DFT results

Ti4LaBa3O12 in P4/mmm, neutral O-site vacancy (V_O) (site 1 of 3), supercell size: 40 atoms | GGA-PBEsol | average outward displacement of the defect's nearest neighbors 0.090 Å | greatest distance moved by any host atom 0.090 Å
Sn5Cd4GeO16 in P-1, neutral O-site vacancy (V_O) (site 2 of 8), supercell size: 52 atoms | HSE | average outward displacement of the defect's nearest neighbors -0.124 Å | greatest distance moved by any host atom 0.164 Å
CuPt4Se8 in R-3m, neutral antisite Cu on the Se sublattice (Cu_Se) (3-fold site), supercell size: 26 atoms | r²SCAN | average outward displacement of the defect's nearest neighbors 0.018 Å | greatest distance moved by any host atom 0.157 Å
AlGaCuHf in Pmmm, neutral antisite Cu on the Ga sublattice (Cu_Ga), supercell size: 32 atoms | r²SCAN | average outward displacement of the defect's nearest neighbors -0.041 Å | greatest distance moved by any host atom 0.121 Å